{"formula": "monoclinic Mn2Pd8Zr", "sg": "No. 12", "xc": "r2SCAN meta-GGA", "NN Mn–Pd separation [Å]": 2.66, "NN Zr–Pd separation [Å]": 2.75}
{"formula": "monoclinic Br6MgRb2Sr", "sg": "No. 14", "xc": "r2SCAN+SOC", "VB spin splitting [meV]": 0.00, "k-linear spin-splitting coefficient of the valence band [eV Å]": 0.00, "spin-orbit-induced spin splitting in the conduction band [meV]": 0.00, "spin-splitting coefficient α for conduction electrons [eV Å]": 0.00}
{"formula": "monoclinic manganese phosphorus triselenide", "sg": "No. 12", "xc": "r2SCAN+rVV10", "electron effective mass at 4° from the a axis [m_0]": 0.67, "me*[010] [m_0]": 0.73, "me* at 4° from the ab-plane normal [m_0]": 6.8}
{"formula": "Cs2LiHgBr5", "sg": "Cmc21", "xc": "r2SCAN+rVV10", "NN Li–Br separation [Å]": 2.44, "NN Hg–Br separation [Å]": 2.62, "NN Cs–Br separation [Å]": 3.50}
{"formula": "orthorhombic FrGeH3", "sg": "No. 31", "xc": "r2SCAN+rVV10", "me* (DOS) [m_0]": 1.2, "effective conduction band density of states (300 K) [cm⁻³]": 3.3e+19, "energy separation between the two lowest conduction bands [eV]": 0.01, "effective mass of holes [m_0]": 0.50, "hole density-of-states effective mass [m_0]": 0.51, "effective density of states in the valence band at 300 K [cm⁻³]": 9.1e+18}
{"formula": "orthorhombic Br3FeNa", "sg": "No. 40", "xc": "HSE06 hybrid DFT", "calculated minimum direct band gap [eV]": 3.75}
{"formula": "monoclinic Cr2GeO8Sn", "sg": "No. 12", "xc": "r2SCAN+U", "electron occupation of the 3d subshell per chromium atom": 3.9, "VBM-referenced center of mass of the occupied Cr 3d partial DOS [eV]": -3.24, "electron occupation of the 5s subshell per tin atom": 0.6, "VBM-referenced center of mass of the occupied Sn 5s partial DOS [eV]": -7.24, "electron occupation of the 5p subshell per tin atom": 0.8, "VBM-referenced center of mass of the occupied Sn 5p partial DOS [eV]": -4.80}
{"formula": "InGa", "sg": "Pmmm", "xc": "r2SCAN meta-GGA", "Bader partial charge averaged over In sites [e]": 0.12, "Bader partial charge averaged over Ga sites [e]": -0.12}
{"formula": "Sc2Rh5GeSi2", "sg": "P4/mbm", "xc": "r2SCAN meta-GGA", "E_form [eV per atom]": -1.0}
{"formula": "monoclinic NbTaW", "sg": "No. 12", "xc": "r2SCAN meta-GGA", "volume [Å^3/atom]": 17}
{"formula": "orthorhombic AlAu6Cu2", "sg": "No. 69", "xc": "r2SCAN meta-GGA", "E_form [eV per atom]": -0.2}
{"formula": "CaPd3PtB", "sg": "P6/mmm", "xc": "r2SCAN meta-GGA", "density of states at the Fermi level with spin-orbit coupling [per eV per atom]": 0.31}